According to r2SCAN meta-GGA, Cd incorporated on the Zn sublattice (10-fold site) in Lu2Zn17 (No. 166) (sublattice concentration 1/34) (remark: doubtful: it includes the strain energy of another functional's geometry) has a substitution energy of 0.8 eV.

According to GGA-PBEsol, Cu substituting for Fe in FeSb3 (Im-3) (1 in 8) has a substitution energy of -0.1 eV.